At the r2SCAN with HSE06 band edges level, a film of ReSi on Si(111) shows an electron barrier of 0.40 eV and a hole barrier of 0.72 eV.

At the r2SCAN with hybrid band edges level, a-Zn0.6Ta0.4O1.6 on top of GaN (remark: a learned potential made the glass; this method failed a lab check: barrier for electrons) shows an electron barrier of 1.121 eV.

At the r2SCAN with HSE06 band edges level, a film of TiSi on ZnO(0001) (remark: this method failed its lab check) shows an electron barrier of -0.88 eV and a hole barrier of 3.38 eV.

At the r2SCAN with HSE06 band edges level, a film of Cr3B4 on β-Ga2O3(001) (remark: this method failed its lab check) shows an electron barrier of 1.17 eV and a hole barrier of 3.01 eV.

According to r2SCAN with HSE06 band edges, a film of K on 3C-SiC(110) (remark: this method failed its lab check) has an electron barrier of 1.03 eV and a hole barrier of 1.19 eV.

At the r2SCAN with HSE06 band edges level, Sc2Sb on GaN(0001) (remark: this method failed its lab check) shows an electron barrier of 0.27 eV and a hole barrier of 2.88 eV.

According to r2SCAN+rVV10 with HSE06 band edges, ScSe(100) (Fm-3m)/Cu2SiS3(010) (Cc) (remark: this method failed a lab check: a barrier's change between two metals on one substrate) has an electron barrier of 1.16 eV and a hole barrier of 1.34 eV.

According to r2SCAN with HSE06 band edges, a film of Nb3Te on H-terminated diamond(001) (remark: this method failed its lab check) has an electron barrier of 4.89 eV and a hole barrier of 0.40 eV.

According to r2SCAN with HSE06 band edges, VP on Si(001) (remark: this method failed its lab check) has an electron barrier of 0.44 eV and a hole barrier of 0.68 eV.

At the r2SCAN+rVV10 with HSE06 band edges level, Ru(10-10) (P6_3/mmc)/FeAs2(010) (Pnnm) (remark: this method failed a lab check: a barrier's change between two metals on one substrate) shows an electron barrier of 0.38 eV and a hole barrier of 0.94 eV.

At the r2SCAN with HSE06 band edges level, a film of Fe2CuGe2 on AlAs(110) (remark: this method failed its lab check) shows an electron barrier of 0.66 eV and a hole barrier of 1.33 eV.

At the r2SCAN+rVV10 with HSE06 band edges level, a Cu(100) contact to ZrSe3 monolayer (remark: the sheet didn't stay whole; this method failed a lab check: a barrier's change between two contacts, against spectra) shows an electron barrier of 0.177 eV and a hole barrier of 1.047 eV.